DFT results

Calculations on the aqueous cleavage of the Si-O bond of Si(OH)3-OH by HF with HCl (associative route in 1 M pre-associated etchant with 3 extra explicit solvent waters) with ωB97M-V/SMD//B3LYP-D4 (remark: this method missed its lab check) yield a Gibbs energy barrier at 25 °C (largest rise from the reactants or any minimum reached first) of 55.8 kJ/mol and a log10 of the Eyring rate per bond in s⁻¹ (25 °C, 1 mol/L of preassociated etchant) of 3.0.
With r2SCAN + a Boltzmann size-effect model, we obtain for CuAl2-type AgIn2 (grain-boundary-free, perfectly rough surfaces (p = 0), orientationally averaged) (remark: not checked against measurements; its bulk resistivity comes from a calculation that missed its lab check) a square-wire resistivity at 295 K (5 nm wide) of 31.9 μΩ cm, a square-wire resistivity at 295 K (10 nm wide) of 22.2 μΩ cm, a square-wire resistivity at 295 K (20 nm wide) of 17.3 μΩ cm and a square-wire resistivity at 295 K (50 nm wide) of 14.6 μΩ cm.
With harmonic transition-state theory on r2SCAN+rVV10//rev-vdW-DF2, we obtain for the reaction Sc(acac)2* → Sc(acac)* + acac* on Sc/Si-terminated ScSi(010) (axes c < a < b) (acac: acetylacetonate) (remark: the same calculation in rev-vdW-DF2 missed its lab check on barriers; the program warned about an electronic state; only an estimate, as no saddle converged) a log10 of the forward rate constant in s⁻¹ (200 °C) of -10.3, a log10 of the forward rate constant in s⁻¹ (300 °C) of -6.3, a log10 of the forward rate constant in s⁻¹ (400 °C) of -3.4 and a log10 of the backward rate constant in s⁻¹ (300 °C, per site at unit coverages) of 9.4.
Calculations on zinc-site copper (Cu_Zn) in ZnO (ground-state structure at each charge state q) with DD-r2SCAN (remark: not checked against measurements) yield a lowest principal value of the elastic dipole (positive if it expands the crystal) (charge +1, Fermi level at the valence band top) of -1.3 eV, a middle principal value of the elastic dipole (positive if it expands the crystal) (charge +1, Fermi level at the valence band top) of -0.1 eV and a highest principal value of the elastic dipole (positive if it expands the crystal) (charge +1, Fermi level at the valence band top) of 3.2 eV.
With scalar-relativistic LDA, we obtain for the Ga–Kr pair (neutral atoms, isolated) (lowest state found, E(AB) − E(A) − E(B)) (remark: not checked against measurements) an interaction energy (2 Å apart) of 2.618 eV, an interaction energy (2.2 Å apart) of 1.149 eV, an interaction energy (2.4 Å apart) of 0.425 eV, an interaction energy (2.6 Å apart) of 0.079 eV, an interaction energy (2.8 Å apart) of -0.072 eV and an interaction energy (3 Å apart) of -0.125 eV.
With rev-vdW-DF2, we obtain for the reaction Cu(dmap)* + H* → Cu* + Hdmap* on Al-terminated θ-CuAl2(001) (Hdmap: 1-dimethylamino-2-propanol, dmap: 1-dimethylamino-2-propoxide) (remark: this method missed its lab check; the saddle is only one stage's, and another may be higher; DFT didn't follow the whole path) an activation barrier from the separately adsorbed reactants of 1.74 eV.
Calculations on an In atom (bonded to 5 O and 1 H; to 6 O without the defect; 2.35 Å from the defect) at an O vacancy holding two H (charge +2; as one H on metal and a hydroxyl; the missing O was bonded to 2 In and 1 Ga; nearest metals Ga at 1.8 Å, In at 2.4 Å, Zn at 2.9 Å, In at 3.0 Å and In at 3.7 Å) in a-InGaZnO4 model prepared by cooling at 270 K/ps with r²SCAN (remark: such values missed their lab check, which had only other elements; a learned potential made the glass) yield a quadrupole coupling C_Q of ¹¹⁵In of -320 MHz and a field-gradient asymmetry η of 0.55.
With ωB97M-V//PBE0-D3(BJ), we obtain for the gas-phase reaction BiH2(vinyl) → BiH + C2H4 (remark: not checked against measurements; spin-orbit coupling is treated only roughly) a reaction enthalpy at 298 K of -24.6 kJ/mol, a Gibbs energy of reaction at 298 K and 1 bar of -60 kJ/mol, a Gibbs energy of reaction at 500 K and 1 bar of -84 kJ/mol and a Gibbs energy of reaction at 700 K and 1 bar of -107 kJ/mol.